Calculated properties

According to LDA, the (010) surface of K4HfCS6 (Imm2) (17.0 Å film) has a calculated smallest direct gap of 1.782 eV.